At the LDA level, PdAg8 in I4/mmm shows a density of states within about 0.2 eV of the Fermi level of 0.255 states/eV per atom.
At the PBEsol level, monoclinic scandium dioxide (ScO$_{2}$) in C2/m, monoclinic (remark: without LO-TO splitting) shows a highest zone-center phonon frequency of 943 cm⁻¹.
According to PBEsol+DMFT, orthorhombic MgTiZnGa in Pmmm, orthorhombic has a largest lasting moment of a d shell in the paramagnet of 0.292 μB, a largest instantaneous moment of a d shell of 1.746 μB and a mass enhancement of the quasiparticles of 1.280.
At the r2SCAN level, orthorhombic Ca$_{2}$Pd$_{2}$Cd in Immm, orthorhombic shows a formation energy of -0.68 eV per atom.
At the r2SCAN+D3(BJ) level, monoclinic CdPSeS$_{2}$ in C2/m, monoclinic shows a lowest optical phonon at the zone centre (negative if imaginary) of 26.15 cm⁻¹.
According to rSCAN, monoclinic ordered Ga$_{0.5}$Al$_{0.5}$BSb$_{2}$ in Cm, monoclinic has a calculated smallest direct gap of 0.365 eV.
According to mBEEF, monoclinic Ba$_{2}$CaCdC$_{4}$O$_{12}$ in Pm, monoclinic has a calculated band gap of 4.05 eV.
According to evGW@r2SCAN, KLaIn2I6 in R3 has a calculated smallest direct gap of 4.818 eV.
At the r2SCAN+SOC level, Nb2Ta in C2/m (+1% uniaxial strain along [100]) shows a density of states within about 0.2 eV of the Fermi level of 1.393 states/eV per atom, a mean Fermi velocity of 4.657 10⁵ m/s, an energy relative to the unstrained cell of 0.827 meV/atom and a uniaxial stress, positive in tension of 1.360 GPa.
According to r2SCAN, cubic Pt$_{7}$Au in Fm-3m, cubic has an electron-phonon coupling constant λ of 0.540 and an electrons' mean free path at 300 K of 5.281 nm.
At the r2SCAN+D3(BJ) level, Li2H4O2BrI in Pmm2 (+0.5% uniaxial strain along [001]) (remark: without LO-TO splitting) shows a highest zone-center phonon frequency of 3587 cm⁻¹.
According to LDA, orthorhombic NiBiSe in Pmn2$_{1}$, orthorhombic has a formation energy of -0.19 eV per atom.
According to PET-OMat-S (machine-learned potential), tetragonal Rb$_{2}$WOCl$_{5}$ in I4mm, tetragonal (-0.75% uniaxial strain along [001]) (remark: without LO-TO splitting) has a highest zone-center phonon frequency of 876 cm⁻¹.
At the PBEsol+DMFT level, tetragonal Fe$_{6}$AlGe in P4/mmm, tetragonal shows a largest lasting moment of a d shell in the paramagnet of 1.718 μB and a largest instantaneous moment of a d shell of 2.287 μB.
At the SevenNet-0 (machine-learned potential) level, CsInMo2O8 in P-3m1 (remark: without LO-TO splitting) shows a highest zone-center phonon frequency of 918 cm⁻¹.
At the PBEsol level, rhombohedral rubidium hexafluorobromate (RbBrF$_{6}$) in R-3m, rhombohedral shows a volume of 17.0 Å³ per atom.